Calculated properties

NbWMo2Se8 in Pmm2
functional: GFN1-xTB (tight binding)
mean density of states in a window of roughly ±0.4 eV centred on EF: 0.314 states/eV per atom
polycrystalline shear modulus in the Voigt-Reuss-Hill approximation: 25.63 GPa
isotropic Young's modulus in the Voigt–Reuss–Hill (VRH) scheme: 65.61 GPa
VRH Poisson's ratio: 0.280

orthorhombic Pd4PbSi in Pmmn, in the unit cell of Pd4GeSi
functional: r2SCAN
mean density of states in a window of roughly ±0.4 eV centred on EF: 0.387 states/eV per atom

monoclinic WMo3Si8 in C2/m, (001) plane strained biaxially by -0.8%
functional: r2SCAN
mean density of states in a window of roughly ±0.4 eV centred on EF: 0.092 states/eV per atom
energy difference ΔE with respect to the unstrained lattice: 3.047 meV atom⁻¹
average in-plane normal stress (+ tensile, − compressive): -4.474 GPa

trigonal TaWS2Se2 in P3m1
functional: r2SCAN+D3(BJ)
remark: doubtful
mean density of states in a window of roughly ±0.4 eV centred on EF: 0.322 states/eV per atom

tetragonal LiPbTiH6 in I-4m2
functional: AM05
remark: doubtful: the average over energy may be far from the value at the Fermi level itself, and can even change the other way
mean density of states in a window of roughly ±0.4 eV centred on EF: 0.335 states/eV per atom
spin polarisation in the vicinity of the Fermi level: 31.34 %

orthorhombic TaNbW2S8 in Cmmm
functional: PBE
mean density of states in a window of roughly ±0.4 eV centred on EF: 0.437 states/eV per atom

rhombohedral RuTa3O8 in R-3, in the unit cell of RuIr3O8
functional: AM05
remark: doubtful: the average over energy may be far from the value at the Fermi level itself, and can even change the other way
mean density of states in a window of roughly ±0.4 eV centred on EF: 0.368 states/eV per atom

orthorhombic Sr2PdAu3Ge4 in Ibam, Ibam-type order, 50% pairs of dissimilar atoms
functional: optB88-vdW
mean density of states in a window of roughly ±0.4 eV centred on EF: 0.396 states/eV per atom

Re2SeTe3 in Imm2
functional: r2SCAN+rVV10
mean density of states in a window of roughly ±0.4 eV centred on EF: 0.506 states/eV per atom

MnNi in Amm2, +3% uniaxial strain along [010], other dimensions held
functional: r2SCAN
remark: doubtful: the average over energy may be far from the value at the Fermi level itself, and can even change the other way
mean density of states in a window of roughly ±0.4 eV centred on EF: 0.796 states/eV per atom

tetragonal AuGaTe2 in I41/amd
functional: PBE
remark: doubtful: the k-mesh, or the interpolation on it, may be too coarse
mean density of states in a window of roughly ±0.4 eV centred on EF: 0.459 states/eV per atom

trigonal BiTaPI in P3m1
functional: PBE+D3(BJ)
mean density of states in a window of roughly ±0.4 eV centred on EF: 0.680 states/eV per atom

monoclinic Pt8Ge3Si5 in Pm, (001) plane strained biaxially by +1%
functional: rSCAN
mean density of states in a window of roughly ±0.4 eV centred on EF: 0.251 states/eV per atom

LaRu4P12 in Im-3, -1.5% biaxial strain in the (001) plane, other dimensions held
functional: PBEsol
mean density of states in a window of roughly ±0.4 eV centred on EF: 0.162 states/eV per atom
energy difference ΔE with respect to the unstrained lattice: 9.830 meV atom⁻¹
average in-plane normal stress (+ tensile, − compressive): -6.890 GPa

tetragonal TiNi4As2 in P42/mnm, +3% uniaxial deformation along [110]
functional: PBE
mean density of states in a window of roughly ±0.4 eV centred on EF: 0.816 states/eV per atom
energy difference ΔE with respect to the unstrained lattice: 5.204 meV atom⁻¹
stress along the uniaxial loading direction (positive for tension): 3.984 GPa

hexagonal LaMn3Si2 in P6/mmm, spin-unpolarized
functional: LDA
mean density of states in a window of roughly ±0.4 eV centred on EF: 1.547 states/eV per atom
energy difference ΔE with respect to the ferromagnetically initialised state: 235.2 meV per Mn atom

fcc Ti
functional: PBE
mean density of states in a window of roughly ±0.4 eV centred on EF: 1.695 states/eV per atom

monoclinic Mo6C5 in C2/m
functional: PBE
mean density of states in a window of roughly ±0.4 eV centred on EF: 0.601 states/eV per atom

orthorhombic Ti2NbMoAl12 in Pmmm, -1.5% equibiaxial strain in (100), other strain components zero
functional: PBEsol
mean density of states in a window of roughly ±0.4 eV centred on EF: 0.300 states/eV per atom
energy difference ΔE with respect to the unstrained lattice: 7.077 meV atom⁻¹
average in-plane normal stress (+ tensile, − compressive): -4.830 GPa

WTiNb2O8 in Pm, +0.5% uniaxial strain along [001]
functional: PBEsol
mean density of states in a window of roughly ±0.4 eV centred on EF: 0.471 states/eV per atom
energy difference ΔE with respect to the unstrained lattice: 0.101 meV atom⁻¹
stress along the uniaxial loading direction (positive for tension): 0.705 GPa

monoclinic CrMoN2 in Cm, +2.4% equibiaxial strain in (100), other strain components zero
functional: LDA
remark: doubtful: the cells may differ in a second way, such as a distortion that only some of them made, so their differences needn't come from the stated change
mean density of states in a window of roughly ±0.4 eV centred on EF: 0.552 states/eV per atom

tetragonal Mn2Fe2Co10NiPd in I4/mmm
functional: PBEsol
mean density of states in a window of roughly ±0.4 eV centred on EF: 1.356 states/eV per atom
spin polarisation in the vicinity of the Fermi level: -4.82 %
largest local spin magnetic moment μ_spin: 2.699 μB

HfWO4 in P21/c
functional: LDA
mean density of states in a window of roughly ±0.4 eV centred on EF: 0.555 states/eV per atom

Mo3AlC2 in P63/mmc
functional: PBEsol
mean density of states in a window of roughly ±0.4 eV centred on EF: 0.711 states/eV per atom